First-principles data

| crystal | space group | case | theory | remark | result |
|---|---|---|---|---|---|
| antipolar Pbca phase of HfO2 with Mg substituted on 3.12% of the cation sites and 1.56% of the O sites vacant for charge compensation | - | on a (001) polar-phase template at +2% epitaxial strain, in its own energetically favored orientation, one Hf31MgO63 quasirandom configuration | r2SCAN+rVV10 | - | volume per cation 33.52 Å³; mean of the two in-plane normal stresses (positive in tension) 7.0 GPa |
| Si3H8 on the Co/Si-terminated (100) surface of CoSi at an initial CH2CHCH2 coverage of 3.4 nm⁻² | - | lateral cell area: 1.17 nm² | r2SCAN+rVV10//rev-vdW-DF2 | the same calculation in rev-vdW-DF2 missed its lab check on clean surfaces; the layer rearranges into a higher form than its reference, and a lower one may exist; it may split as it lands; the slab's lower magnetic state isn't used | adsorption energy (negative values indicate binding) -2.06 eV |
| metathesis reaction Ru(CH3)Cl3 + Al(CH3)3 → Ru(CH3)2Cl2 + Al(CH3)2Cl in the gas phase | - | - | CCSD(T)//ωB97X-D3(BJ) | not checked against measurements; a ground state's spin is unsure | enthalpy change of the reaction at 298 K -136.2 kJ mol⁻¹ |
| gas-phase conversion of GeCl3I to GeCl2I2 via protonolysis by HI with release of HCl | - | - | CCSD(T)//ωB97X-D3(BJ) | the same calculation in ωB97M-V missed its lab check on activation energies; its basis overbinds saddles with such heavy atoms, so the barrier is probably too low | enthalpy of activation at 298 K (singlet pathway, from separated reactants) 141.9 kJ mol⁻¹ |
| a-In–Ga–Zn–O with cation ratio In:Ga:Zn = 5:1:3 | - | Zn atom (bonded to 4 O; 3.28 Å from the defect) at an O vacancy with one H 2.4 Å away (charge -1; as H on metal; the missing O was bonded to 2 In, 1 Ga and 1 Zn; the metals nearest to the vacant site are In at 1.5 Å, In at 1.8 Å, Zn at 2.6 Å, Ga at 2.9 Å and Zn at 3.7 Å) | r2SCAN meta-GGA | such values missed their lab check; a learned potential made the glass; it may ionize in a larger cell; metals trap two of the electrons, and in HSE06 such forms are almost never as stable as charge +1; the sign means little, as η is near 1 | ⁶⁷Zn NQCC (C_Q) 10.5 MHz; η (EFG) 0.94 |
| transition-state structure for N diffusing into TiSi(210) (Si/Ti termination) | - | axes b < c < a, 1.0 N atoms/nm², between its most stable site up to 2.15 Å deep and that 2.15 to 4.3 Å deep | rev-vdW-DF2 | - | N height above the topmost atoms of the clean surface -3.24 Å; closest nitrogen–silicon contact distance 1.76 Å; closest nitrogen–titanium contact distance 1.89 Å; atoms-in-molecules (AIM) charge of nitrogen -1.75 e |
| reaction Ni(EtCp)2* → Ni(EtCp)* + (EtCp)* on Ni/Si-terminated NiSi(111) precovered with 2.6 H per nm² | - | lateral cell area: 1.54 nm² | harmonic transition-state theory on RPBE//rev-vdW-DF2 | DFT didn't follow the whole path; may be too fast, as any rise to the separated fragments isn't counted | log₁₀ of the forward rate constant kf (s⁻¹) at 200 °C -4.1; log₁₀ of the forward rate constant kf (s⁻¹) at 300 °C -1.1; log₁₀ of the forward rate constant kf (s⁻¹) at 400 °C 1.0 |
| (0001) surface of β-Si3N4 terminated by Cl (6.0 nm⁻²) and NH (6.0 nm⁻²) | - | etch step (*N)2(*NH)SiCl + H2O(g) → (*N)2SiCl(OH)···*NH2 (H2O adding across the Si-N back bond (to *NH)), 1.50 nm² slab model | HSE06-D3(BJ)//r2SCAN+rVV10 with a ωB97M-V cluster correction | not checked against measurements; other bonds change too; the product isn't quite the equation's | ΔE (separated reactants → product) 0.12 eV |
| amorphous-phase WO3 | - | one N2 molecule, diffusion bottleneck in a single cell, its center 3.27 Å from the closest atom of the guest-free glass, closest contact d(N–O) = 3.15 Å | r2SCAN+rVV10 | a learned potential made the glass; its cells are open ones, with large voids; the gas only turns or shifts at the saddle; a lower path may be missing; the top is approximate, as no saddle converged | hop length 0.2 Å; largest net atomic displacement in the glass network on barrier crossing 0.0 Å; single-hop migration barrier from the shallower site (coarser settings) 0.05 eV; diffusion barrier of that individual hop from its more stable site, with coarser settings 0.05 eV |
| gaseous Te(NH2)(OtBu) | - | name: amido(tert-butoxo)tellurium | binary-encounter-Bethe (BEB) theory on G0W0 levels//ωB97X-D3(BJ) | this method missed its lab check | peak total electron-impact ionisation cross-section 21.6 Å² |
| Sn(NMe2)4 adsorbed on Ge(100)-(2×1), with one OH and one H on each dimer, and every OH on the same side of the row | - | coverage 0.78 per nm², intact | r2SCAN+rVV10 | not checked against measurements; at best metastable, as a reacted form is lower in r2SCAN+rVV10 | E_ads (negative for stable adsorption) -1.16 eV |
| a-In–Ga–Zn–O with cation ratio In:Ga:Zn = 1:3:6 | - | O atom (bonded to 1 In, 1 Ga and 2 Zn; 2.92 Å from the defect) at an O vacancy holding one H (charge -1; as H on metal; the missing O was bonded to 1 Ga and 3 Zn; nearest metals Ga at 1.8 Å, Zn at 2.0 Å, Zn at 2.0 Å, Zn at 2.6 Å and In at 3.3 Å) | r2SCAN meta-GGA | such values missed their lab check; a learned potential made the glass; it may ionize in a larger cell; metals trap two of the electrons, and in HSE06 such forms are almost never as stable as charge +1; the sign means little, as η is near 1 | ¹⁷O quadrupole coupling C_Q (eQV_zz/h) 3.20 MHz; η (EFG) 0.94 |
| monoclinic gallium(III) oxide | - | F–Be complex (F_O–Be_Ga), charge 0, on the Ga site with 4 O at 1.84 to 1.87 Å and the O site with 3 Ga at 1.84 to 1.94 Å, atom: Be with 3 O at 1.57 to 1.61 Å, part of the defect | r2SCAN ΔSCF | such values missed their lab check, which had only other elements | Be 1s binding energy minus that of beryllium substituting for gallium in charge state -1 0.69 eV |
| dinickel silicide (Ni2Si) | Pnma | vacancy-mediated Os diffusion, Ni-substitutional, in a pair with V_Ni, axes chosen so that c > a > b | PBEsol on r2SCAN geometries | not checked against measurements | Eb(solute–vacancy), with Eb > 0 for attraction 0.18 eV |
| uncovered (110) face of molybdenum | - | band of the bend of CH bonded to two C and three Mo (mixed with the C-C stretch of C bonded to three C and Mo; the 4th highest in wavenumber of 4 such; one mode per cell) at the reacting site after the step Pt(MeCp)Me3 → Pt(MeCp)Me2* + Me*, A_cell = 1.1 nm² | rev-vdW-DF2 | not checked against measurements; other bonds also changed, which the equation doesn't show; the product may have lower forms | infrared intensity I⊥ (per cell, field perpendicular to the surface plane) 0.2 km/mol |
| solid C12H27S3Sb (SMILES CC(C)(C)[S][Sb]([S]C(C)(C)C)[S]C(C)(C)C) | - | molecular crystal, space group P63, 2 formula units per primitive cell, an ordered model of a disordered crystal | rev-vdW-DF2 | this method missed its lab check on differences between like compounds; melting and decomposition are ignored; this functional's sublimation energies depend on the pseudopotentials | decimal logarithm of the saturated vapour pressure in Pa at 25 °C -4.5; decimal logarithm of the saturated vapour pressure in Pa at 100 °C 0.0; decimal logarithm of the saturated vapour pressure in Pa at 150 °C 2.0; decimal logarithm of the saturated vapour pressure in Pa at 200 °C 3.7; equilibrium sublimation temperature at p = 1 Torr 426 K |
| gaseous GeMe3(NiPr2)⁺ | - | doublet, cation of: (diisopropylamino)trimethylgermane | ωB97X-D3(BJ) | - | zero point energy (ZPE) 8.379 eV |
| a bilayer of PtSSe (Se-Pt-S from the bottom) on GaS in AbbA AcB stacking | - | sites lettered from the bottom, anions in capitals, strained to a common lattice | optB86b-vdW | not checked against measurements | Δφ (electrostatic potential in vacuum, above minus below) -785.8 mV |
| OsAl | Pm-3m | free-standing 0.45 nm diameter [110] nanowire, 5 atoms per repeat, as Al3Os2 | r2SCAN meta-GGA | partly reconstructed from the ideal cut; magnetic here, unlike the bulk, perhaps spuriously | g(EF), electronic density of states per atom at the Fermi level 0.170 states/(eV atom) |
| zinc-blende aluminium phosphide | - | Ba dopant on an Al site (Ba_Al) | r2SCAN meta-GGA | - | no. of unpaired e⁻ (charge +3) 0.0; no. of unpaired e⁻ (charge +1) 0.0; no. of unpaired e⁻ (charge 0) 1; no. of unpaired e⁻ (charge -1) 0.0; local magnetic moment on the Ba atom in charge state 0, within its PAW sphere 0.04 μB |
| the reaction Co(iPr-amd)2(g) + 6 HCHO(g) → Co(s) + 6 C2H2(g) + 4 HCN(g) + 6 CO(g) + 15 H2(g) | - | iPr-amd: N,N'-diisopropylacetamidinate | optB88-vdW//rev-vdW-DF2 | this method missed its lab check, putting depositions too far uphill | reaction energy (electronic) 26.29 eV; free energy change of the reaction at 200 °C, 1 bar of each gas 6.21 eV; free energy change of the reaction at 300 °C, 1 bar of each gas 2.84 eV; free energy change of the reaction at 400 °C, 1 bar of each gas -0.58 eV |
| uncovered (100) face of copper | - | reacted MgCp2 (split into C5H5Mg (on Cu) and C5H5 (on Cu)), adsorbed at a surface density of 0.99 × 10¹⁴ per cm² | r2SCAN on r2SCAN+rVV10 geometries | other products may be lower | electron work function (EWF) with adsorbate 4.25 eV |
| m-hafnia | - | Y–S complex (Y_Hf–S_O), charge 0, spin 1/2, on the O site with 3 Hf at a mean 2.08 Å, about C1 symmetry, nucleus: S with 2 O at 2.35 to 2.56 Å, 3 Hf at 2.44 to 2.76 Å and 1 Y at 2.90 Å, part of the defect and with the most spin | HSE06 hybrid DFT | this charge is never the stable one; the isotropic part lacks core polarization | ³³S hfcc a_iso 30.0 MHz; ³³S axial hyperfine coupling constant b (where A∥ = a + 2b) 60.0 MHz |
| amorphous indium zinc oxide with an atomic In:Zn ratio of 5:1 | - | O atom (bonded to 4 In; 3.23 Å from the defect) at interstitial H (charge +1; as a hydroxyl; nearest metals In at 2.6 Å, In at 2.8 Å, In at 2.9 Å, In at 2.9 Å and In at 3.1 Å) | r2SCAN meta-GGA | such values missed their lab check; a learned potential made the glass | ¹⁷O quadrupole coupling C_Q (eQV_zz/h) 1.90 MHz; η (EFG) 0.76 |
| RuSi | Pm-3m | in shear on (110) along [1-10], other stresses relaxed | r2SCAN meta-GGA | past the first instability in r2SCAN | shear stress (true) at 14% applied shear strain 21.5 GPa; shear stress (true) at 15.9% applied shear strain 21.9 GPa; shear stress (true) at 17.5% applied shear strain 21.6 GPa; shear stress (true) at 19.2% applied shear strain 21.0 GPa; shear stress (true) at 21% applied shear strain 20.2 GPa |
| α-cristobalite SiO2(101) with 4.9 single silanols per nm² | - | etch step (*O)SiF3 + HF(g) + NH3(g) → *OH + NH3(g) + SiF4(g) (HF breaking the last Si-O back bond, with NH3 as the proton's relay), 1.63 nm² cell | transition-state theory on rev-vdW-DF2//r2SCAN+rVV10 | r2SCAN+rVV10 missed its lab check on barriers; a barrierless path may exist; a higher saddle may lie on the way; a lower path may exist; a proton is already shared or passed in the adsorbed state; the products lie above the transition state; the saddle covers only a later part of the step | log base 10 of the per-second reaction rate constant of the adsorbed species at 25 °C 2.4; log base 10 of the per-second reaction rate constant of the adsorbed species at 250 °C 7.3; log base 10 of the per-second reaction rate constant of the adsorbed species at 600 °C 10.0 |
| Tb-doped tetragonal (P42/nmc) ZrO2 with Tb on 18.8% of cation sites and compensating vacancies on 4.69% of O sites | - | zero stress, one Zr26Tb6O61 special quasirandom structure (SQS) | r2SCAN+rVV10 | not checked against measurements; nearer to cubic than to tetragonal | shortest pseudocubic lattice parameter 5.149 Å; bpc (apc ≤ bpc ≤ cpc) 5.155 Å; longest pseudocubic lattice parameter 5.157 Å |
| amorphous In-Ga-Zn oxide (In:Ga:Zn = 3:1:1) | - | O atom (bonded to 2 In and 2 Zn; 3.07 Å from the defect) at interstitial H (charge -1; as a hydroxyl; nearest metals In at 2.3 Å, Zn at 2.3 Å, Zn at 2.6 Å, In at 2.7 Å and In at 2.8 Å) | LAK on r2SCAN geometries | such values missed their lab check; a learned potential made the glass; it may ionize in a larger cell; metals trap two of the electrons, and in HSE06 such forms are almost never as stable as charge +1 | ¹⁷O quadrupole coupling C_Q (eQV_zz/h) 3.98 MHz |
| polar orthorhombic (Pca21) Hf0.5Zr0.5O2 with Al on 3.12% of the cation sites and H on 1.56% of the anion sites | - | stress-free, one quasi-random Zr16Hf15AlO63H cell, lowest unconstrained path found for polarization reversal in 32 formula units | r2SCAN meta-GGA | not checked against measurements | polarization switching barrier 47.2 meV per formula unit |
| a-In–Ga–Zn–O with cation ratio In:Ga:Zn = 2:1:1 | - | Zn atom (neighbours O at 1.99, 2.02, 2.04, 2.05 and 2.15 Å; nearest metal Ga at 2.75 Å), defect-free, melt-quenched sample 8 | r2SCAN ΔSCF | not checked against measurements; a learned potential made the glass | Zn 2p BE shift vs. mean Zn BE of the defect-free film -0.57 eV |
| Al(CH3CH(CH2)CH3)(dmap) adsorbed on Al-terminated Ni2Al3(10-11) | - | dmap: 1-dimethylamino-2-propoxide | RPBE//rev-vdW-DF2 | the same calculation in rev-vdW-DF2 missed its lab check | ΔEf (vs. Al(s), CH4(g), H2O(g), NH3(g), H2(g)) 7.19 eV |
| CdF2(111) | - | reaction Cd(acac)2* → Cd vacancy + Cd(acac)2(g) at a top Cd atom (originally bonded to 7 F), A = 1.50 nm² per surface cell | r2SCAN+rVV10 | not checked against measurements | E_des of the etch product 3.90 eV |